{"compound": "trigonal AlGaInAs₃", "space_group": "P3m1, no. 156", "system": "(112̄0) surface plane, film 8.3 angstroms in thickness", "method": "HSE06 hybrid DFT", "conduction band minimum below the vacuum level [eV]": 3.69}
{"compound": "hexagonal WSeTe", "space_group": "P6₃mc, no. 186", "system": "nanosheet, 2-layer", "method": "GGA-PBE", "remark": "doubtful", "conduction band minimum below the vacuum level [eV]": 3.13}
{"compound": "trigonal Hg₂SSe", "space_group": "P3m1, no. 156", "system": "(112̄0) surface plane, film 6.4 angstroms in thickness", "method": "RPBE", "conduction band minimum below the vacuum level [eV]": 4.22}
{"compound": "zinc-blende aluminum arsenide", "system": "(110) surface plane, film 16.2 angstroms in thickness", "method": "GGA-PBEsol", "conduction band minimum below the vacuum level [eV]": 4.39, "measured": "AlAs (F-43m): electron affinity = 3.5 eV (approximate value)"}
{"compound": "3R-tungsten disulphide", "system": "nanosheet, 3-layer", "method": "PBE+D3(BJ)", "remark": "doubtful", "conduction band minimum below the vacuum level [eV]": 4.04}
{"compound": "CdO", "space_group": "Fm-3m", "system": "(001) surface, 11.9 Å film", "method": "r2SCAN meta-GGA", "conduction band minimum below the vacuum level [eV]": 4.92}
{"compound": "orthorhombic Ga₂InN₃", "space_group": "Cmc2₁, no. 36", "system": "(100) surface plane, film 5.0 angstroms in thickness", "method": "HSE06@PBE", "conduction band minimum below the vacuum level [eV]": 4.52}
{"compound": "chalcopyrite TlCuSe₂", "system": "(110) surface plane, film 4.1 angstroms in thickness", "method": "HSEsol", "conduction band minimum below the vacuum level [eV]": 4.53}